First-principles data

According to CCSD(T)//ωB97X-D3(BJ), the gas-phase dissociation PH(NHMe)2 → PH(NHMe) + NHMe (remark: not checked against measurements) has a bond dissociation energy at 0 K of 3.15 eV.
At the B2GP-PLYP-D3(BJ)//ωB97X-D3(BJ) level, GeHF3 → GeHF2 + F (gas phase) (remark: not checked against measurements) shows a bond dissociation energy at 0 K of 5.47 eV.
According to B2GP-PLYP-D3(BJ)//ωB97X-D3(BJ), GeH(NH2)2 → Ge(NH2)2 + H (gas phase) (remark: not checked against measurements) has a bond dissociation energy at 0 K of 1.11 eV.
According to r²SCAN-D4//ωB97X-D3(BJ), the gas-phase dissociation AsH2(tBu) → AsH2 + tBu (remark: not checked against measurements) has a bond dissociation energy at 0 K of 2.12 eV.
According to r²SCAN-D4//ωB97X-D3(BJ), the gas-phase dissociation ZrCl4(C2H4) → ZrCl4 + C2H4 (remark: not checked against measurements) has a bond dissociation energy at 0 K of 0.19 eV.
According to CCSD(T)//ωB97X-D3(BJ), the gas-phase dissociation AlCl(AsH3) → Al(AsH3) + Cl (remark: not checked against measurements) has a bond dissociation energy at 0 K of 5.03 eV.
At the B2GP-PLYP-D3(BJ)//ωB97X-D3(BJ) level, the gas-phase dissociation SbCl3(OH2) → SbCl2(OH2) + Cl (remark: not checked against measurements) shows a bond dissociation energy at 0 K of 3.39 eV.
At the PBE0-D3(BJ)//ωB97X-D3(BJ) level, the gas-phase dissociation GeEtCl → GeCl + C2H5 (remark: not checked against measurements) shows a bond dissociation energy at 0 K of 2.47 eV.